Computed values

Task: estimate the r²SCAN-D4//PBE0-D3(BJ) result for the gas-phase reaction SiH2 → SiH + H.
Answer: bond strength as the dissociation enthalpy at T = 298 K 309.8 kJ/mol

Task: estimate the CCSD(T)//PBE0-D3(BJ) result for the gas-phase reaction AlEt3(NMe3) → AlEt3 + NMe3.
Answer: bond strength as the dissociation enthalpy at T = 298 K 119.5 kJ/mol

Task: estimate the PBE0-D3(BJ) result for the gas-phase reaction WCl4 → WCl3 + Cl.
Answer: bond strength as the dissociation enthalpy at T = 298 K 368.5 kJ/mol and entropy of reaction at 298 K and 1 bar 136 J/(mol K)

Q: What does PBE0-D3(BJ) give for the gas-phase reaction Te(hmds)2 → Te(hmds) + hmds (hmds: bis(trimethylsilyl)amido) (remark: not checked against measurements)?
A: The bond strength as the dissociation enthalpy at T = 298 K is 234.9 kJ/mol and the entropy of reaction at 298 K and 1 bar is 252 J/(mol K).

Q: What does ωB97M(2)//PBE0-D3(BJ) give for the gas-phase reaction Se(nPr)2 → Se(nPr) + nPr?
A: The bond strength as the dissociation enthalpy at T = 298 K is 275.0 kJ/mol.

Task: estimate the ωB97M(2)//PBE0-D3(BJ) result for the gas-phase reaction Cu(nacnac)(C2H4) → Cu(nacnac) + C2H4 (nacnac: N,N'-dimethyl-2,4-pentanediiminato) (remark: this method missed its lab check).
Answer: bond strength as the dissociation enthalpy at T = 298 K 145.9 kJ/mol

Task: estimate the r²SCAN-D4//PBE0-D3(BJ) result for the gas-phase reaction Hf(NMe2)2(OiPr)2 → Hf(NMe2)(OiPr)2 + NMe2 (remark: not checked against measurements).
Answer: bond strength as the dissociation enthalpy at T = 298 K 351.9 kJ/mol

Q: What does r²SCAN-D4//PBE0-D3(BJ) give for the gas-phase reaction TaCl4(NHtBu) → TaCl4 + NHtBu (remark: not checked against measurements)?
A: The bond strength as the dissociation enthalpy at T = 298 K is 314.7 kJ/mol.

Q: What does PBE0-D3(BJ) give for the gas-phase reaction Mo(OEt)6 → Mo(OEt)5 + OEt (remark: not checked against measurements)?
A: The bond strength as the dissociation enthalpy at T = 298 K is 202.0 kJ/mol and the entropy of reaction at 298 K and 1 bar is 222 J/(mol K).

Task: estimate the ωB97M-V//PBE0-D3(BJ) result for the gas-phase reaction Fe(dmap)3 → Fe(dmap)2 + dmap (dmap: 1-dimethylamino-2-propoxo) (remark: not checked against measurements; a ground state's spin is unsure).
Answer: bond strength as the dissociation enthalpy at T = 298 K 256.4 kJ/mol, ΔG_r at 298 K and 1 bar 190 kJ/mol, ΔG_r at 500 K and 1 bar 144 kJ/mol and ΔG_r at 700 K and 1 bar 97 kJ/mol

Q: What does ωB97M(2)//PBE0-D3(BJ) give for the gas-phase reaction InCl3(NMe3) → InCl3 + NMe3 (remark: this method missed its lab check)?
A: The bond strength as the dissociation enthalpy at T = 298 K is 155.2 kJ/mol.

Q: What does r²SCAN-D4//PBE0-D3(BJ) give for the gas-phase reaction AlMe2(GeH3) → AlMe2 + GeH3 (remark: not checked against measurements)?
A: The bond strength as the dissociation enthalpy at T = 298 K is 274.0 kJ/mol.